First-principles data

ScB3O6 [No. 72] by r2SCAN+rVV10 => static dielectric constant κ 10.1